When a 2D form of rhombohedral Pt3TeS4Se in #146 (layer number N = 1) is calculated with rVV10 (remark: doubtful), the ionization potential is 5.6 eV.
We ran HISS on a 2D form of trigonal Sn2HfS6 in #162 (layer number N = 1) and found that its ionization potential is 7.9 eV.
We ran GAM on the monoclinic TaVO4 (010) surface in #14 (4.7 Å thick) and found that its ionization potential is 5.2 eV.
We ran r2SCAN on the (100) surface of Ga4GeSb2Te in I-42m (6.0 Å film) and found that its ionization potential is 4.9 eV.
We ran HSE06 on the orthorhombic TlAg2AsS4 (010) surface in #23 (6.8 Å thick) and found that its ionization potential is 5.9 eV.
When a sheet of SnGeO3 in R-3 (2 layers) is calculated with rVV10, the ionization potential is 5.3 eV.
When the trigonal GaRbSbH (11-20) surface in #156 (10.9 Å thick) is calculated with N12, the ionization potential is 3.6 eV.
When neutral S on the Hf site (SHf) in a sheet of TiHf2S6 (supercell size: 36 atoms) is calculated with HISS (remark: doubtful), the ionization potential is 7.3 eV.
We ran HSEsol on the monoclinic CdAuCs2O (010) surface in #11 (4.9 Å thick) (remark: doubtful: this k-mesh is coarse for a metal) and found that its ionization potential is 3.0 eV.
We ran PBEsol on the tetragonal Li4SSe (101) surface in #123 (16.7 Å thick) and found that its ionization potential is 4.5 eV.
When the orthorhombic Si2CSn (100) surface in #42 (9.2 Å thick) is calculated with HSE06, the ionization potential is 5.2 eV.
When the (001) surface of InGaAl2O6 in C2/c (10.4 Å film) is calculated with r2SCAN+D3(BJ), the ionization potential is 7.2 eV.